Computed values

r2SCAN on HSE06 geometries gives Ba on Hf's site next to Nb on Hf's site in monoclinic HfO2 in P21/c (charge 0, spin 1/2, about C1 symmetry, nucleus: Hf with 7 O at 2.00 to 2.77 Å, 2.77 Å from the atom with the most spin) (remark: this charge is never the stable one; the isotropic part lacks core polarization) a ¹⁷⁷Hf Fermi contact hyperfine interaction of -14.2 MHz and an axial part (A∥ − A_iso)/2 of the ¹⁷⁷Hf hyperfine tensor of 0.28 MHz.